First-principles data

hexagonal boron nitride, ($\mathrm{C_{N}}$–$\mathrm{C_{N}}$) defect complex, at the measured lattice, charge -1, spin 1/2, about C2v symmetry, nucleus: B with 1 N at 1.47 Å and 2 C at 1.48 Å, 1.48 Å from the atom with the most spin by r2SCAN on HSE06 geometries (remark: in a test radical the isotropic part was over 25% off the all-electron value) => isotropic ¹¹B hyperfine coupling constant -23.2 MHz, ¹¹B anisotropic hyperfine constant b (A∥ = a + 2b) -3.49 MHz